Calculated properties

Task: estimate the PBEsol result for the (110) facet of Pd2LiBi intermetallic (Fm-3m, cubic) (9.1 Å film).
Answer: density of electronic states g(E) within roughly 0.2 eV on either side of the Fermi level 0.462 states/eV per atom

Task: estimate the PET-MAD-S 1.6 (machine-learned potential) result for the (11-20) facet of AgAl3 intermetallic (P-6m2, hexagonal) (10.1 Å film).
Answer: specific surface energy 1.04 J m-2

Q: What does PET-MAD-S 1.6+D3(BJ) (machine-learned potential) give for a freestanding sheet of Ga2AlIn3S3Se3 (Cm, monoclinic) (1 layer)?
A: The energy of cleavage is 0.32 J m-2.

Q: What does PBE give for hexagonal MoP(11-20) surface (6.5 Å film)?
A: The mean distance to the closest neighbouring atom is 2.411 Å, the slab thickness between the outermost nuclei is 5.114 Å and the smallest interatomic separation is 2.376 Å.

Q: What does PBEsol give for the neutral oxygen interstitial (O(i)) in hafnium phosphide (Hf3P2) (Pnma, orthorhombic) (40-atom cell)?
A: The maximum host-atom displacement is 0.146 Å.

Task: estimate the PBEsol result for Ag2Ga2SeS3 (C2).
Answer: maximum phonon frequency at Γ (simulation cell) 344.7 1/cm and energy of mixing ΔE_mix (reference states: AgGaS2 and AgGaSe2, both in space group I-42d) 3.265 meV atom⁻¹

Task: estimate the PBE result for the (001) surface of BaLa2ZrO6 (P21/c) (12.0 Å film).
Answer: electron affinity (EA) 0.94 eV

Q: What does optB88-vdW give for a freestanding sheet of Ti2Cl3Br3 (Cm, monoclinic) (1 layer) (remark: doubtful)?
A: The electron affinity (EA) is 5.12 eV.

Task: estimate the PBEsol result for P substituting for O in Ge2N2O (Cm) (1 in 6).
Answer: lattice constant a 5.775 Å, b lattice parameter 9.614 Å, lattice parameter c 5.119 Å, average of the 2 shortest interatomic distances from the doping site 2.281 Å and relative variation of the volume per atom 1.736 %

Q: What does PET-OMat-S (machine-learned potential) give for NiPd (R-3m)?
A: The cell volume per atom is 13.3 A^3/atom.

Task: estimate the PBEsol result for Al2PAs(11-20) surface (R3m, rhombohedral) (7.9 Å film).
Answer: ionisation energy 5.56 eV

Q: What does HSE06 give for neutral silicon on the germanium site (Si(Ge)) (site 2 of 2) in Ge2SiN4 (Cc, monoclinic) (28-atom cell)?
A: The calculated widest band gap in the vicinity of the Fermi level is 4.086 eV and the calculated occupied-unoccupied gap is 4.086 eV.